First-principles data

formula, system, theory, remark, out-of-plane electric field in the film (negative if it opposes the polarization) [MV/cm]
parallel-plate capacitor of wurtzite-type Al₀.₆₇Sc₀.₃₃N(0001) with both Pt(111) plates grounded, "8 cation planes thick, ordered alloy with zigzag chains of the rarer cation, at -1% biaxial strain, fcc Pt strained to fit the film, abrupt single-domain model", r²SCAN+rVV10, not checked against measurements, 2.0